Calculated properties

- interface-adjacent O vacancy for o-Hf0.5Zr0.5O2(100) on a-Al2O3, 0.1 Å from interface 2 in a-Al2O3, coordinated by 2 Al, 1 Hf and 1 Zr: HSE06 (remark: one site in one model; a metastable level; this method missed its lab check) CTL (+1/0) relative to the o-Hf0.5Zr0.5O2 VBM 4.05 eV, ε(+1/0) below the CBM of orthorhombic Hf0.5Zr0.5O2 1.51 eV, defect level (+1/0) above EV of a-Al2O3 3.58 eV, EC − Et (+1/0, a-Al2O3) 1.85 eV